DFT results

crystal; space group; theory; bulk modulus K [GPa]
LiMgPtSn; F-43m; r2SCAN meta-GGA; 98